Simulation summary

r2SCAN on r2SCAN+rVV10 geometries gives a surface W atom (bonded to H and 10 W, and to C and Pt of the adsorbate; 0.1 Å above the adsorbate-free surface's top heavy atom) beside intact adsorbed Pt(MeCp)Me3 on pristine W(110) (0.88 nm⁻² coverage) (remark: partly dissociated, with a bond stretched by over 18%; at best metastable, as a reacted form is lower) a Bader charge of W (ground state) of 0.30 e and a Bader charge of W (with the core hole, counting its charge) of -0.30 e.